PBE0-D3(BJ)//ωB97X-D3(BJ) predicts that the ligand redistribution MoBr₄(g) + Al(CH₃)₂Cl(g) → MoBr₃Cl(g) + Al(CH₃)₂Br(g) (remark: not checked against measurements) has an enthalpy of reaction at 298 K of 7.8 kJ/mol.
r²SCAN+rVV10 gives the band of the rock of CH3 bonded to N (the 2nd highest in wavenumber of 4 such; 2 modes per cell) at the reacting site before the step O-H* + O-SiMe2(NMe2)* → (O)2SiMe2* + HNMe2 (earlier: SiMe2(NMe2)2 binds at O-H and loses NMe2 as HNMe2) on OH-terminated amorphous SiO₂ (4.1 OH nm⁻²) (cell covering 1.5 square nanometres) (remark: such values missed their lab check in r2SCAN+rVV10; one small patch, and a learned potential made the glass) a harmonic freq. (intensity-weighted avg.) of 1170 cm-1 and a harmonic wavenumber ν̃ of the deuterated analogue (D instead of H) of 1033 cm-1.